Calculated properties

Task: estimate the r2SCAN result for HT-PtTiGe (No. 62).
Answer: mean Bader atomic volume of titanium 10.5 Å³, mean Bader atomic volume of platinum 20.5 Å³ and mean Bader atomic volume of germanium 15.7 Å³